Q: What does r2SCAN meta-GGA give for a neutral Ni vacancy in W$_{2}$NiPt$_{3}$ [Pmm2, #25]?
A: The net moment change per monovacancy (ΔM$_{vac}$) is 0.00 μ_B.

Task: estimate the r2SCAN meta-GGA result for a neutral Cd vacancy in Na$_{2}$CdO$_{2}$ [C2/c, #15].
Answer: net moment change per monovacancy (ΔM$_{vac}$) 2 μ_B